## VGe (space group P213), in the RuGe lattice
optB88-vdW results
D(E) averaged from about 0.2 eV below to about 0.2 eV above EF: 0.615 states/eV per atom